Calculated properties

Compound; Method; Remark; Result; observed
cubic silicon(111)/M-GdNbO4(22-1) heterojunction; r2SCAN+rVV10 with HSE06 band edges; 4f levels left out; "valence-band offset (Si minus GdNbO4) 4.31 eV; conduction-band offset (Si minus GdNbO4) 0.24 eV"; -
rhombohedral indium monoselenide (0001)/orthorhombic SrGd2O4(001) heterojunction; r2SCAN+rVV10 with HSE06 band edges; 4f levels left out; "valence-band offset (InSe minus SrGd2O4) 0.74 eV; conduction-band offset (InSe minus SrGd2O4) -3.22 eV"; -
cubic barium zirconate (110)/spinel magnesium scandium sulfide (110) heterojunction; r2SCAN+rVV10 with HSE06 band edges; -; "valence-band offset (BaZrO3 minus MgSc2S4) -1.90 eV; conduction-band offset (BaZrO3 minus MgSc2S4) 0.18 eV"; -
orthorhombic TiP2S6(110)/cubic strontium telluride (100) heterojunction; r2SCAN+rVV10 with HSE06 band edges; -; "valence-band offset (TiP2S6 minus SrTe) -1.74 eV; conduction-band offset (TiP2S6 minus SrTe) -1.61 eV"; -
P42/mnm TiO2(100) on P42/mnm ZnSb2O6(100); r2SCAN+rVV10 with HSE06 band edges; -; "valence-band offset (TiO2 minus ZnSb2O6) 0.46 eV; conduction-band offset (TiO2 minus ZnSb2O6) 1.02 eV"; -
skutterudite iridium triarsenide (100)/cubic zinc gallate (100) heterojunction; r2SCAN+rVV10 with HSE06 band edges; -; "valence-band offset (IrAs3 minus ZnGa2O4) 3.86 eV; conduction-band offset (IrAs3 minus ZnGa2O4) 0.17 eV"; -
cubic aluminum arsenide (111)A/cubic gallium arsenide (111)B heterojunction, coincidence cell 3; r2SCAN+rVV10 with dielectric-dependent hybrid r2SCAN band edges; not checked against measurements; "valence-band offset (AlAs minus GaAs) -0.68 eV; conduction-band offset (AlAs minus GaAs) 0.21 eV"; the interface of GaAs with AlAs: valence band offset 0.5 eV (in size), conduction band offset 0.29 eV (AlAs's edge is the higher, 300 K)
hexagonal molybdenum disulfide (0001)/chalcopyrite-type CuPN2(110) heterojunction; r2SCAN+rVV10 with HSE06 band edges; -; "valence-band offset (MoS2 minus CuPN2) 0.29 eV; conduction-band offset (MoS2 minus CuPN2) -1.55 eV"; -
hexagonal molybdenum disulfide (0001)/orthorhombic copper antimony disulfide (001) heterojunction; r2SCAN+rVV10 with HSE06 band edges; -; "valence-band offset (MoS2 minus CuSbS2) -0.31 eV; conduction-band offset (MoS2 minus CuSbS2) -0.50 eV"; -
cubic sodium selenide (111)/orthorhombic Ag3PSe4(010) heterojunction; r2SCAN+rVV10 with HSE06 band edges; -; "valence-band offset (Na2Se minus Ag3PSe4) 0.00 eV; conduction-band offset (Na2Se minus Ag3PSe4) 1.62 eV"; -
P212121 ZnO2H2(101) on Ia-3 In2O3(100); r2SCAN+rVV10 with HSE06 band edges; -; "valence-band offset (ZnO2H2 minus In2O3) -0.96 eV; conduction-band offset (ZnO2H2 minus In2O3) 1.36 eV"; -
hexagonal zinc oxide (11-20)/monoclinic ScAl3N4(010) [wurtzite (11-20)] heterojunction; r2SCAN+rVV10 with HSE06 band edges; -; "valence-band offset (ZnO minus ScAl3N4) -0.34 eV; conduction-band offset (ZnO minus ScAl3N4) -2.86 eV"; -